DFT results

* a-SiO2 with 4.1 Si-CH3 groups/nm², etch step (*O)3Si(CH3) + H2O(g) → (*O)3Si(OH) + CH4(g) (H2O replacing CH3), scission of the 1.85 Å bond at the Si with starting bonds Si-O 1.62, 1.64, 1.67 Å and Si-C 1.85 Å, in-plane cell area 1.45 nm²: HSE06-D3(BJ)//r2SCAN+rVV10 with a CCSD(T) cluster correction (remark: r2SCAN+rVV10 missed its lab check on barriers; may include the release of crowding strain; one patch of a glass that a learned potential made; one site of one small amorphous model) reaction barrier measured from the adsorbed initial state 2.34 eV, ΔETS vs. isolated reactants 2.01 eV, backward barrier from the surface-bound products 3.46 eV
* Si(100)-(2×1), with one F on each dimer atom, etch step F2(g) → F (on a further Si) + F (on its neighbour Si and a further Si), with the surface's Si-Si parted (the first reaction of F2 near the Ge-Si back bond of (*Si)2GeF2; once the site has reacted with 1 F2; Ge in place of the reacting Si atom), 1.18 nm² cell: HSE06-D3(BJ)//r2SCAN+rVV10 (remark: r2SCAN+rVV10 missed its lab check on barriers; another bond may react more easily; the saddle may be that of another motion) reaction barrier with respect to the adsorbed reactant 0.03 eV, ΔETS (relative to the separated reactants) 0.02 eV, activation energy of the reverse reaction 5.36 eV, overall energy barrier (largest energy rise from any state to any later state) 0.03 eV
* bare Mo(110) slab, reaction RuCpEt(CO)2 → Ru(C5H5)(CO)2* + Et* (RuCpEt(CO)2 = dicarbonyl(cyclopentadienyl)(ethyl)ruthenium), 1.12 nm² surface unit cell: rev-vdW-DF2//r2SCAN+rVV10 (remark: r2SCAN+rVV10 missed its lab check on barriers) energy barrier with respect to the adsorbed state 0.52 eV, saddle-point energy relative to the isolated reactants -3.35 eV
* hydroxylated wurtzite ZnO(0001), with 5.6 bridging OH per nm², reaction HfCl4 → HfCl3* + Cl*, 1.08 nm² cell: HSE06-D3(BJ)//r2SCAN+rVV10 (remark: r2SCAN+rVV10 missed its lab check on barriers; includes a rearrangement of the surface; the polar slab has an unscreened field) energy barrier with respect to the adsorbed state 0.53 eV
* non-crystalline Al2O3 with 7.2 surface OH groups per square nanometer, reaction SiMe2(tBu)(NMe2) → SiMe2(tBu)* + NMe2* (SiMe2(tBu)(NMe2) = (tert-butyl)(dimethylamino)dimethylsilane), 1.11 nm² surface unit cell: r2SCAN+rVV10 (remark: this method missed its lab check on barriers; a lower path may exist; one patch of a glass that a learned potential made; other bonds change too; the slab has a lower form) energy barrier with respect to the adsorbed state 2.09 eV, saddle-point energy relative to the isolated reactants 1.01 eV
* Si0.5Ge0.5(100)-(2×1) surface, each dimer atom capped by one H, etch step H2O2(g) → H2O (near the surface, with no covalent bond to it) + O (on the site's own Ge and its neighbour Si), with the surface's Ge-Si (the named bond) parted (the first reaction of H2O2 near the Ge-Si dimer bond of (*Si)2(*SiH)GeH), one Si at the site coordinated before the step to H at 1.49 Å and Ge at 2.38, 2.39 and 2.44 Å, 1.22 nm² simulation cell: HSE06-D3(BJ)//r2SCAN+rVV10 (remark: r2SCAN+rVV10 missed its lab check on barriers; another bond may react more easily; one random arrangement of the alloy) reaction barrier with respect to the adsorbed reactant 1.06 eV, ΔETS (relative to the separated reactants) 0.84 eV, activation energy of the reverse reaction 5.42 eV, overall energy barrier (largest energy rise from any state to any later state) 1.06 eV
* non-crystalline HfO2 with 6.7 surface OH groups per square nanometer, reaction BuSH → SBu* + H* (by S-H scission; BuSH = butanethiol), 1.19 nm² surface unit cell: optB88-vdW//r2SCAN+rVV10 (remark: r2SCAN+rVV10 missed its lab check on barriers; one patch of a glass that a learned potential made) energy barrier with respect to the adsorbed state 0.32 eV, saddle-point energy relative to the isolated reactants -0.85 eV
* clean (001) surface of C54-TiSi2, reaction HfCp2Cl2 → Hf(C5H5)2Cl* + Cl* (HfCp2Cl2 = dichlorobis(cyclopentadienyl)hafnium), 1.57 nm² surface unit cell: optB88-vdW//r2SCAN+rVV10 (remark: r2SCAN+rVV10 missed its lab check on barriers; the adsorbed molecule has a nearly broken bond; the slab has a lower form) energy barrier with respect to the adsorbed state 0.49 eV
* amorphous Si3N4 with 4.3×10¹⁴ cm⁻² NH2 and 4.3×10¹⁴ cm⁻² NH, reaction CoCp(CO)2 → CoC7H5O2* (in which the surface's Si-N bond parts; CoCp(CO)2 = dicarbonyl(cyclopentadienyl)cobalt), 1.16 nm² surface unit cell: HSE06-D3(BJ)//r2SCAN+rVV10 (remark: r2SCAN+rVV10 missed its lab check on barriers; its edge-sharing tetrahedra may be unusually reactive; one patch of a glass that a learned potential made; the slab has a lower form) energy barrier with respect to the adsorbed state 1.60 eV, saddle-point energy relative to the isolated reactants 0.79 eV
* Si22C22O33H66 model of organosilicate glass (SiCOH) with a methyl-to-silicon ratio of 1, reaction Si-O + NH3 → Si-NH2 + H-O of one molecule with one Si-O bond, at one Si–O–Si linkage of 140°, 1.63 Å breaking bond selected for a low-energy saddle point, target Si bonded to 3 O and 1 C, leaving O to 2 Si: rev-vdW-DF2 on r2SCAN+rVV10 geometries (remark: barely checked against measurements; the glass is a bond-switching model; other bonds change too; probably about 0.2 eV too low, to judge by coupled cluster on molecules) activation energy relative to the molecule's lowest-energy state next to the bond 0.81 eV
* adsorbate-free AlN(10-10), reaction Ga(C2H5)3(g) → Ga(C2H5)2* + C2H5* (dissociative adsorption; Ga(C2H5)2 goes to the N atom and C2H5 to the Al atom) at two bonded surface atoms (bare Al and bare N), surface cell area 1.23 nm²: r2SCAN+rVV10 (remark: this method missed its lab check on barriers; no saddle was found; the barrier from the intact adsorbed state is unknown) Ea from the start of the path 0.00 eV
* TiN(111) capped by 1 ML O in the next-layer N positions, with one in three O bearing H, reaction O-H* + Ta(NMe2)5 → O-Ta(NMe2)4* + HNMe2 (Ta(NMe2)5 = pentakis(dimethylamido)tantalum), 0.93 nm² surface unit cell: RPBE//r2SCAN+rVV10 (remark: r2SCAN+rVV10 missed its lab check on barriers; from a constrained structure, not a true saddle) energy barrier with respect to the adsorbed state 2.68 eV, saddle-point energy relative to the isolated reactants 3.44 eV
* H-covered Ge(110), reaction SiH2Cl2(g) + H* → SiH2Cl* + HCl(g) (exchange with a surface group; the two bonds swap partners) at a surface Ge atom, surface cell area 1.36 nm²: RPBE//r2SCAN+rVV10 (remark: not checked against measurements) activation energy with respect to the adsorbed reactant 2.36 eV, energy of the transition state above the separated reactants 2.50 eV, backward barrier from the adsorbed products 1.61 eV, maximum uphill energy along the full pathway through desorption, from any state to any later one 2.50 eV
* Ru(0001)-(1×1)-H with H in fcc sites, reaction SiMe3(NMe2) → SiMe3* + NMe2* (SiMe3(NMe2) = (dimethylamino)trimethylsilane), 1.01 nm² surface unit cell: RPBE//r2SCAN+rVV10 (remark: r2SCAN+rVV10 missed its lab check on barriers) energy barrier with respect to the adsorbed state 2.99 eV, saddle-point energy relative to the isolated reactants 3.40 eV